Simulation summary

According to PBEsol, Mo7CrN8 [P3m1] ((0001) in-plane biaxial strain of +3.6%) (remark: doubtful: the average over energy may be far from the value at the Fermi level itself, and can even change the other way) has a density of states within about 0.4 eV of the Fermi level of 0.422 states/eV per atom.
At the r2SCAN level, AuAg9In2 [Cmmm] (at 6 GPa) shows a density of states within about 0.4 eV of the Fermi level of 0.271 states/eV per atom.
According to LDA, Sn2Mo2S7Se [P3m1] has a density of states within about 0.4 eV of the Fermi level of 0.206 states/eV per atom.
According to PBE+D3(BJ), beta-cupric selenide has a density of states within about 0.4 eV of the Fermi level of 0.360 states/eV per atom.
At the AM05 level, HfMn3Fe3SiGe5 [P2] ((100) in-plane biaxial strain of +0.8%) shows a density of states within about 0.4 eV of the Fermi level of 0.714 states/eV per atom, a spin polarisation near the Fermi level of -23.55 % and a largest spin moment on one atom of 1.776 μB.
According to PBEsol, Ru5Cu2Al7 [P4/mmm] (+0.8% biaxial strain in the (001) plane) (remark: doubtful: the average over energy may be far from the value at the Fermi level itself, and can even change the other way) has a density of states within about 0.4 eV of the Fermi level of 0.481 states/eV per atom.
At the vdW-DF-C09 level, ScY2Zn8In [Pmm2] shows a density of states within about 0.4 eV of the Fermi level of 0.527 states/eV per atom.
According to revPBE, NiAuIn [P3m1] has a density of states within about 0.4 eV of the Fermi level of 0.558 states/eV per atom.
According to PBEsol, HfNbN2 [P4/mmm] has a density of states within about 0.4 eV of the Fermi level of 0.393 states/eV per atom.
According to LAK, Co3Ni5Si8 [Pm] (-2% [001] uniaxial strain) has a density of states within about 0.4 eV of the Fermi level of 0.278 states/eV per atom.
At the PBE level, HfCo6Ge6 [P6/mmm] ([11-20] axis strained by +2%, remaining dimensions unchanged) shows a density of states within about 0.4 eV of the Fermi level of 0.701 states/eV per atom.
At the revTPSS level, WMo2ReS8 [P-6m2] shows a density of states within about 0.4 eV of the Fermi level of 0.249 states/eV per atom.
According to PBE, Ta3V7Si6 [P-62m] (lattice fixed to that of Ta3V7Ge6) has a density of states within about 0.4 eV of the Fermi level of 0.783 states/eV per atom.
According to LDA (VWN), WTa3SSe7 [P3m1] has a density of states within about 0.4 eV of the Fermi level of 0.521 states/eV per atom.
According to WC, TiHf2NbO8 [Cmmm] (remark: doubtful) has a density of states within about 0.4 eV of the Fermi level of 0.310 states/eV per atom and a spin polarisation near the Fermi level of 53.17 %.
At the PBE level, Ti4Hf4CN7 [Amm2] (P = 10 GPa) shows a density of states within about 0.4 eV of the Fermi level of 0.320 states/eV per atom.
At the revPBE level, WMo6C7 [Cm] ((100) in-plane biaxial strain of -1%) shows a density of states within about 0.4 eV of the Fermi level of 0.216 states/eV per atom.
At the PBE level, WAl4 [Cm] (+1% [001] uniaxial strain) (remark: doubtful) shows a density of states within about 0.4 eV of the Fermi level of 0.279 states/eV per atom.
At the PBE level, SnSTe [P3m1] shows a density of states within about 0.4 eV of the Fermi level of 0.456 states/eV per atom.
According to PBEsol, V4GaS8 [F-43m] (+2.4% uniaxial strain along [001]) (remark: doubtful: the average over energy may be far from the value at the Fermi level itself, and can even change the other way) has a density of states within about 0.4 eV of the Fermi level of 0.415 states/eV per atom and a spin polarisation near the Fermi level of -26.39 %.
According to PBE, PMnO3 [P4mm] (remark: not the ground state; doubtful) has a density of states within about 0.4 eV of the Fermi level of 0.647 states/eV per atom.
According to revTPSS, W2TiRuO8 [Cm] has a density of states within about 0.4 eV of the Fermi level of 0.280 states/eV per atom.
According to PBEsol, Cr2MnSb3 [P-3m1] ((0001) in-plane biaxial strain of +0.5%) has a density of states within about 0.4 eV of the Fermi level of 0.632 states/eV per atom, a spin polarisation near the Fermi level of 8.18 %, a largest spin moment on one atom of 2.799 μB, an energy relative to the unstrained cell of 0.471 meV/atom and a mean in-plane stress, positive in tension of 0.836 GPa.
At the PBEsol level, K4P3 [Cmcm] shows a density of states within about 0.4 eV of the Fermi level of 0.260 states/eV per atom.
At the PBE level, SrPbCd4O6 [Cmmm] (lattice fixed to that of SrPbMn4O6) shows a density of states within about 0.4 eV of the Fermi level of 0.295 states/eV per atom.
At the r2SCAN level, Ti2V2CN [C2/m] (+1% (001) biaxial strain, out-of-plane dimension fixed) shows a density of states within about 0.4 eV of the Fermi level of 0.619 states/eV per atom, an energy relative to the unstrained cell of 3.839 meV/atom and a mean in-plane stress, positive in tension of 5.320 GPa.
According to PBEsol, Cu3Mn [Pmmm] (+1.5% biaxial strain in the (001) plane) has a density of states within about 0.4 eV of the Fermi level of 0.605 states/eV per atom, a largest spin moment on one atom of 3.370 μB, an energy relative to the unstrained cell of 3.845 meV/atom and a mean in-plane stress, positive in tension of 3.797 GPa.
According to PBE, Zn3Ge3P4Br4 [Imm2] (lattice fixed to that of Zn3Ge3P4Cl4) (remark: doubtful) has a density of states within about 0.4 eV of the Fermi level of 0.182 states/eV per atom.
At the LAK level, Pt2NiCu9 [P4/mmm] (remark: doubtful) shows a density of states within about 0.4 eV of the Fermi level of 0.426 states/eV per atom.
According to PW91, Ni5Ge3 [C2/c] (P = 10 GPa) has a density of states within about 0.4 eV of the Fermi level of 0.539 states/eV per atom.
At the PBEsol level, TiSiGe [C2/m] ((001) in-plane biaxial strain of +2.4%) shows a density of states within about 0.4 eV of the Fermi level of 0.374 states/eV per atom, an energy relative to the unstrained cell of 11.70 meV/atom and a mean in-plane stress, positive in tension of 5.370 GPa.
At the r2SCAN level, NbMo2N3 [P-6m2] shows a density of states within about 0.4 eV of the Fermi level of 0.422 states/eV per atom.